DFT results

## perovskite SrTiO3/SrZrO3 (110) superlattice, P21 phase, 1/1 stacking of cation planes, no applied stress
r2SCAN+rVV10 results
remark: not checked against measurements
relative contribution of O orbitals to the VB edge: 0.96
fractional contribution of titanium to the conduction band edge: 0.74
fractional contribution of zirconium to the conduction band edge: 0.18

## an adlayer of CHC on Sc/Si-terminated ScSi(010) (axes c < a < b), 1.16 nm² cell
optB88-vdW//rev-vdW-DF2 results
remark: not checked against measurements; the surface itself rearranges; at best metastable in rev-vdW-DF2; lies above a mixture of thinner and denser layers in rev-vdW-DF2
E_form per adsorbate (mean, 8.6 nm⁻², reference states CH4(g), H2(g)): 3.45 eV

## NbC (Fm-3m), H interstitial migration, without tunneling correction, p(H2) = 1 bar, dilute limit assumed, compound formation ignored
RPBE + harmonic transition-state theory on rescaled r2SCAN geometries and vibrations results
remark: not checked against measurements; the defect's cell may have distorted, which slightly raises its energy; the barrier differs much at the rougher settings that chose the path
log₁₀ of the permeability Φ (atoms m⁻¹ s⁻¹) at 100 °C: -14.7
log₁₀ of the permeability Φ (atoms m⁻¹ s⁻¹) at 400 °C: 0.6
log₁₀ of the permeability Φ (atoms m⁻¹ s⁻¹) at 800 °C: 7.8

## Al_Sn in free-standing monolayer 1T-SnSe2
rev-vdW-DF2 results
remark: a carrier spreads over the cell; one charge is never the lowest in HSE06 (negative U); such values missed their lab check
(0/+1) donor level above the valence band: 0.29 eV
(0/+1) donor level below the conduction band: 0.43 eV
(+1/0) transition level referenced to vacuum: -5.89 eV
(-1/0) acceptor level above the valence band: 0.32 eV
(-1/0) acceptor level below the conduction band: 0.39 eV
(0/-1) transition level referenced to vacuum: -5.85 eV

## Mo-substitutional Ga in freestanding ML 2H-MoS2
HSE06 results
remark: a lower bound, as the guest's own compounds aren't counted; not checked against measurements
formation enthalpy of the neutral defect in the Mo-rich limit, with the Ga chemical potential set by solid Ga: 5.06 eV
formation enthalpy of the neutral defect in the S-rich limit, with the Ga chemical potential set by solid Ga: 2.14 eV

## Ir(CH2CHCH2)(CO)3* dissociation into Ir(CH2CHCH2)(CO)2* and CO* on the Al/Ir-terminated IrAl(110) surface
harmonic transition-state theory on r2SCAN+rVV10//rev-vdW-DF2 results
remark: the same calculation in rev-vdW-DF2 missed its lab check on barriers
log10 of the forward rate constant in s⁻¹ at 200 °C: 7.8
log10 of the forward rate constant in s⁻¹ at 300 °C: 8.7
log10 of the forward rate constant in s⁻¹ at 400 °C: 9.3
log10 of the site-normalized backward rate constant in s⁻¹ at unit coverages, 300 °C: -0.7
log10 of the reaction probability per gas-surface collision at 300 °C: 0.0

## freestanding ZrO2 membrane with (110) faces and 8 cation layers, derived from the cubic Fm-3m polymorph, 3 H2O adsorbed on each surface per 36 Å² cell
r2SCAN+rVV10 results
remark: not checked against measurements; the film left that phase as it relaxed, and what it became depends on the search
bond length averaged over cation layer 1 as counted from each of the two surfaces: 2.093 Å
bond length averaged over cation layer 2 as counted from each of the two surfaces: 2.138 Å
bond length averaged over cation layer 3 as counted from each of the two surfaces: 2.141 Å
bond length averaged over cation layer 4 as counted from each of the two surfaces: 2.143 Å

## the aqueous equilibrium [MoO4]²⁻ + HF + H2O ⇌ [MoO3F(OH)(H2O)]²⁻
r2SCAN-D4/SMD//B3LYP-D4 with 12 explicit outer waters results
remark: not checked against measurements, and ωB97M-V/SMD's mean absolute error on binding constants is 1.8 log units
log Keq at 25 °C: -4.2